Calculated properties

Zn₇CdS₇Se (P3m1) by r2SCAN → energy at which optical absorption first reaches 10 per micrometre 3.594 eV, 589 nm reflectivity 19.04 %, optical constant n at 589 nm 2.548, extinction coefficient at 589 nm 0.029, optical constant n at 193 nm 2.885, extinction coefficient at 193 nm 2.083
PdAg2Se (Cmcm), -1.5% biaxial strain in the (001) plane by PET-OMAD-S (machine-learned potential) → V/N 17.5 Å^3/atom
Sn₂Al₂AgLiSe₈ (Imm2), +0.5% [001] uniaxial strain by evGW0@PBEsol → energy at which optical absorption first reaches 10 per micrometre 2.719 eV, 589 nm reflectivity 24.46 %, optical constant n at 589 nm 2.909, extinction coefficient at 589 nm 0.353, optical constant n at 193 nm 2.126, extinction coefficient at 193 nm 2.324
TiKTe₂ (R3m) by r2SCAN → calculated density 4.666 g cm⁻³, mean nearest-neighbor separation 3.011 Å, a-axis length 4.136 Å, c-axis length 24.66 Å, mean distance d_avg of the 6 nearest atoms from the Ti site 2.862 Å
Al2B2N3As (Imm2) by HSEsol → calculated minimum direct band gap 2.042 eV
Pt₂Rh₃Fe₂ (C2/m) by HSE06 (remark: not the ground state) → near-Fermi-level density of states (DOS, window half-width ≈ 0.2 eV) 0.410 states/eV per atom, electron spin polarization in an energy window around E_F -34.38 %, maximum site-projected spin moment 3.695 μB
In₄GaP₂As₃ (R3m) by r2SCAN → E_form -0.38 eV per atom
C₇H₁₁NO₄ (P2₁), P = 2 GPa by r2SCAN+D3(BJ) (remark: doubtful) → average electron effective mass 3.92 m_e
PbZn2Se2Te (Immm) by PET-OMAD-S (machine-learned potential) → E_form -0.32 eV per atom
Sn₂Ag₅Cu (Pm), -1% [001] uniaxial strain by PET-OMat-S (machine-learned potential) (remark: doubtful: this method may have relaxed the cell to another structure than the given one) → strain energy -0.154 meV atom⁻¹, uniaxial stress (tension positive) -0.044 GPa
indium monobismuthide (InBi) (P4/mmm), P = 4 GPa by LDA (remark: doubtful) → Fermi velocity averaged over the Fermi surface 8.895 10⁵ m/s
Ga2SiSe (Aem2) by PBEsol → V/N 23.4 Å^3/atom